Within rev-vdW-DF2//r²SCAN+rVV10, the reaction O-AlMeCl* + H2 → O-AlHCl* + CH4 (co-reactant's ligand exchange; following O-H* + AlMe2Cl → O-AlMeCl* + CH4; the grafted Al is bonded to one O and one OH of the surface) on OH-terminated α-cristobalite SiO₂(101) with 4.9 OH nm⁻² as single silanols (1.63 nm² cell) (remark: not checked against measurements) is found to have an adsorption energy prior to reaction (negative values indicate binding) of -0.07 eV, an E_rxn (non-interacting reactants to non-interacting products) of -0.14 eV, a net energy change for adsorption plus surface reaction, starting from separated reactants and excluding product desorption of -0.29 eV and an E_des of the gas-phase product of 0.15 eV.
Within harmonic transition-state theory on r²SCAN+rVV10//rev-vdW-DF2, the reaction CH3OH* → CH3* + OH* on Ru(0001) precovered with 2.9 tmm per nm² (1.02 nm² cell, tmm: trimethylenemethane) (remark: the same calculation in rev-vdW-DF2 missed its lab check on clean surfaces' barriers; a lower path, on which other bonds change too, may exist; only an estimate, as no saddle converged) is found to have a log10 of the forward rate constant in s⁻¹ at 200 °C of -7.9, a log10 of the forward rate constant in s⁻¹ at 300 °C of -4.7, a log10 of the forward rate constant in s⁻¹ at 400 °C of -2.4, a log10 kb (s⁻¹ per site, unit coverages) at 300 °C of -10.8 and a log10 of the probability of reaction per impinging gas molecule at 300 °C, provided the layer does not block it of -17.1.